Task: estimate the ωB97M-V//r²SCAN+rVV10 with a CCSD(T) cluster correction result for the etch step (*NH)3SiF + HF(g) + NH3(g) → (*NH)2SiF2 + *NH2 + NH3(g) (HF breaking the Si-N back bond, with NH3 as the proton's relay; NH in place of three of the site's O neighbours) on α-cristobalite SiO2(101) with 4.9 single silanols per nm² (1.63 nm² cell) (remark: r2SCAN+rVV10 missed its lab check on barriers; a higher saddle may lie on the way; the saddle covers only a later part of the step; the saddle covers only part of the step).
Answer: activation barrier (from the adsorbed state) 0.89 eV, transition-state energy (relative to the separated reactants) -0.40 eV, reverse barrier (from the adsorbed products) 0.62 eV and overall barrier (largest rise from any state to a later one, desorption included) 0.89 eV

Task: estimate the RPBE//r²SCAN+rVV10 result for the reaction PH* → P* + H* (decomposition of an adsorbed fragment; the group's H moves to a surface Si atom that is two bonds from its site) bridging the two atoms of one dimer (Si and Si) on otherwise bare Si0.5Ge0.5(001)-2×1 surface, biaxially strained by −2.0% to match the in-plane lattice of Si (A = 2.36 nm² per surface cell) (remark: r2SCAN+rVV10 missed its lab check on barriers; one random arrangement of the alloy).
Answer: activation barrier 0.81 eV and reverse barrier 0.72 eV

Task: estimate the ωB97M-V//r²SCAN+rVV10 with a CCSD(T) cluster correction result for the reaction S-H* + ZnEt2 → S-ZnEt* + C2H6 (first ligand exchange) on 2×1-reconstructed Ge(100) with SH and H sharing each dimer and no alternation of the SH side along the row (A = 1.28 nm² per surface cell) (remark: r2SCAN+rVV10 missed its lab check on barriers).
Answer: activation barrier (from the adsorbed state) 0.73 eV, transition-state energy (relative to the separated reactants) 0.04 eV, reverse barrier (from the adsorbed products) 2.06 eV and overall barrier (largest rise from any state to a later one, desorption included) 0.73 eV

Q: What does r²SCAN+rVV10 give for the ligand transfer F* + Si(CH3)3(NMe2) → NMe2* + SiF(CH3)3, which hands NMe2 to a top Si atom (originally bonded to 3 N and 1 F) on β-Si3N4(0001) slab whose surface carries 6.0 F atoms and 6.0 NH species per nm² (surface area of 1.50 nm² per cell) (remark: this method missed its lab check on barriers)?
A: The activation barrier (from the adsorbed state) is 2.19 eV, the transition-state energy (relative to the separated reactants) is 1.67 eV, the reverse barrier (from the adsorbed products) is 2.32 eV and the overall barrier (largest rise from any state to a later one, desorption included) is 2.19 eV.

Task: estimate the RPBE//r²SCAN+rVV10 result for the reaction OH* + H2O2 → OOH* + H2O (surface group's replacement) on hydroxylated α-Al2O3(0001), with 15.3 bridging OH per nm² (1.37 nm² cell) (remark: not checked against measurements; a lower path may exist; the product isn't quite the equation's).
Answer: activation barrier (from the adsorbed state) 2.82 eV, transition-state energy (relative to the separated reactants) 2.49 eV and reverse barrier (from the adsorbed products) 1.28 eV

Task: estimate the RPBE//r²SCAN+rVV10 result for the reaction NH3(g) + C2H5* → NH2* + C2H6(g) (exchange with a surface group; the molecule's H atom bonds to the surface group's C atom, and the rest of the molecule stays on the surface) at a surface In atom on otherwise clean InN(11-20) (a neighbouring N bears H, 1.40 nm² cell) (remark: not checked against measurements; the barrier may be largely the molecule's release from another site).
Answer: activation barrier (from the adsorbed state) 1.72 eV, transition-state energy (relative to the separated reactants) 0.74 eV and reverse barrier (from the adsorbed products) 0.54 eV

Q: What does rev-vdW-DF2//r²SCAN+rVV10 give for the reaction Si3H8(g) → Si3H7* + H* (dissociative adsorption) at the two atoms of one dimer (bare Si and bare Si) on otherwise Cl-covered Si(001)-2×1 (2.36 nm² cell) (remark: r2SCAN+rVV10 missed its lab check on barriers)?
A: The activation barrier (from the adsorbed state) is 0.29 eV, the transition-state energy (relative to the separated reactants) is -0.46 eV, the reverse barrier is 1.88 eV and the overall barrier (largest rise from any state to a later one) is 0.29 eV.

Q: What does RPBE//r²SCAN+rVV10 give for the etch step CCl4(g) → CCl3 (on 2 Mg) + Cl (on 2 Mg), where the CCl3 is held only through its Cl, with no bond from its C to the surface (CCl4 breaking its C-Cl bond) on clean (100) facet of MgO (simulation cell of 1.41 nm²) (remark: not checked against measurements; the saddle may be that of another motion)?
A: The activation barrier (from the adsorbed state) is 1.52 eV, the transition-state energy (relative to the separated reactants) is 1.78 eV and the overall barrier (largest rise from any state to a later one) is 1.78 eV.

Task: estimate the HSE06-D3(BJ)//r²SCAN+rVV10 result for the ligand transfer F* + TiCl4 → Cl* + TiFCl3, which hands Cl to a top Hf atom (originally bonded to 6 F; already with 1 Cl in place of as many F) on HfF4(100) (1.52 nm² cell) (remark: r2SCAN+rVV10 missed its lab check on barriers; a lower path may exist; the barrier may be largely the molecule's release from another site).
Answer: activation barrier (from the adsorbed state) 1.06 eV, transition-state energy (relative to the separated reactants) 0.22 eV and reverse barrier (from the adsorbed products) 0.61 eV

Q: What does rev-vdW-DF2//r²SCAN+rVV10 give for the reaction NH3(g) + CH3* → NH2* + CH4(g) (exchange with a surface group; the molecule's H atom bonds to the surface group's C atom, and the rest of the molecule stays on the surface) at a surface Ga atom on otherwise hydrogen-covered (0001) face of GaN subjected to −3.0% strain parallel to the surface (H coverage of 3/4 monolayer, adjacent Ga-H group, surface supercell of 0.99 nm²) (remark: not checked against measurements)?
A: The activation barrier (from the adsorbed state) is 1.46 eV, the transition-state energy (relative to the separated reactants) is -0.28 eV and the reverse barrier (from the adsorbed products) is 0.22 eV.

Q: What does r²SCAN+rVV10 give for the reaction O-H* + O-Zr(NMe2)3* → (O)2Zr(NMe2)2* + HNMe2 (later ligand exchange; following O-H* + Zr(NMe2)4 → O-Zr(NMe2)3* + HNMe2; the grafted Zr is bonded to two O of the surface) on hydroxylated monoclinic HfO2(-111), with 2.3 terminal OH and 2.3 bridging OH per nm² (1.31 nm² cell) (remark: this method missed its lab check on barriers)?
A: The activation barrier is 1.24 eV.

Task: estimate the RPBE//r²SCAN+rVV10 result for the reaction O-H* + WF6 → O-WF5* + HF (first ligand exchange) on hydroxylated cubic bixbyite Y2O3(111) with 3.1 bridging OH groups per nm² (A = 1.94 nm² per surface cell) (remark: r2SCAN+rVV10 missed its lab check on barriers; a higher saddle may lie on the way; a more strongly bound state lies off this path; other bonds change too).
Answer: activation barrier (from the adsorbed state) 1.61 eV

Task: estimate the r²SCAN+rVV10 result for the etch step *In + *OH + HF(g) → *In-F + H2O(g) (HF turning OH into H2O) on hydroxylated bixbyite In2O3(111), with 3.4 bridging OH per nm² (1.78 nm² cell) (remark: not checked against measurements; no saddle was found; the barrier from the intact adsorbed state is unknown).
Answer: activation barrier (from the start of the path) 0.00 eV

Task: estimate the r²SCAN on r²SCAN+rVV10 geometries result for the reaction Si-Si + H2 → Si-H + H-Si of one molecule with one Si-Si bond in amorphous silicon nitride with excess silicon and 13 at.% incorporated H (SiN:H, simulated as Si52N56H16) (at the bond site of the lowest-energy saddle point identified) (remark: barely checked against measurements; the glass is a bond-switching model; probably about 0.2 eV too low, to judge by coupled cluster on molecules).
Answer: activation barrier (from the molecule's lowest state beside the bond) 1.45 eV

Task: estimate the r²SCAN+rVV10 result for the ligand transfer F* + Ga(NMe2)3 → NMe2* + GaF(NMe2)2, which hands NMe2 to a top Zn atom (originally bonded to 4 F and 1 O) on fluorinated (10-10)-oriented wurtzite ZnO, fluorine areal density 11.9×10¹⁴ cm⁻² (surface area of 1.34 nm² per cell) (remark: this method missed its lab check on barriers; a higher saddle may lie on the way; its electronic state is in doubt; the path was followed in a higher electronic state; the surface is metastable, as it has a lower form).
Answer: activation barrier (from the adsorbed state) 1.57 eV, transition-state energy (relative to the separated reactants) -0.91 eV and reverse barrier (from the adsorbed products) 0.67 eV